Computed values

HSE06 run on cubic intermetallic DyCu2Pb (Fm-3m) finished: net magnetic moment μ = 1.23 Bohr magnetons per atom
r2SCAN run on Co3Pd2 (R-3m), spins alternating (11-20) planes finished: net magnetic moment μ = 0.00 Bohr magnetons per atom
HLE17 run on monoclinic Sr2CuSb2O8 (C2/m), keeping the Sr2CuP2O8 lattice finished: net magnetic moment μ = 0.08 Bohr magnetons per atom
HSEsol run on tetragonal intermetallic Y3Fe2Au (P4/mmm) finished: net magnetic moment μ = 1.06 Bohr magnetons per atom